First-principles data

At the r²SCAN+rVV10 level, tetragonal niobium tetrafluoride (NbF4) [I4/mmm] shows a formation energy of -3.25 eV/atom. At the r2SCAN meta-GGA level, ZnMnCrO4 [C2221] shows a density of 5.36 g/cm³ and a cohesive energy of 4.91 eV/atom. When ZnMnCrO4 (I41/amd) is measured, the density is 5180 kg/m³. At the r²SCAN fit to orders level, orthorhombic Ca1 O6 Sr1 Tc2 [Pmc21] (transition: Néel) shows a Curie-Weiss temperature by the fit to orders of -1319 K, a magnon bandwidth by the fit to orders of 207 meV and a magnon speed by the fit to orders of 72.2 km/s. According to r2SCAN meta-GGA, orthorhombic Ga1 H2 K1 [Cmcm] has a density of 2.56 g/cm³, an energy above competing phases of -49 meV/atom and a cohesive energy of 2.40 eV/atom.